DFT results

Compound; System; Method; Remark; Co–H bond length of the newly formed bond in the product [Å]
product state of O-H* + CoCp2 → O-Co(C5H5)* + CpH on a-HfO2 at 6.7 OH nm⁻²; reaction Co(C5H5)* + H2 → CoH* + CpH, 1.19 nm² surface unit cell; r²SCAN+rVV10; "one patch of a glass that a learned potential made; the precursor's own reaction is doubtful; the reference surface relaxed to a lower form"; 1.55
amorphous Si3N4 with 4.3 NH2 and 4.3 NH per nm², carrying the product of CoCp(CO)2 → Co(C5H5)(CO)* + CO; reaction Co(C5H5)(CO)* + H2 → CoH(CO)* + CpH, 1.16 nm² surface unit cell; r²SCAN+rVV10; "its edge-sharing tetrahedra may be unusually reactive; one patch of a glass that a learned potential made; the precursor's own reaction is doubtful; the reference surface relaxed to a lower form; the slab has a lower form"; 1.58